Calculated properties

compound & space group & case & theory & V/N [Å^3/atom] \\
\hline
antifluorite magnesium germanide & Fm-3m, cubic & ε_biax = -1% in the (111) plane & SCAN & 21.1 \\
SnGe3Se3Te & Pm, monoclinic & ε_biax = +1.2% in the (001) plane & r²SCAN+rVV10 & 26.4 \\
Y2Mg & I4/mmm, tetragonal & - & DFT (r2SCAN) & 29.7 \\
SnPb3Se4 & Cmmm, orthorhombic & - & DFT (r2SCAN) & 29.0 \\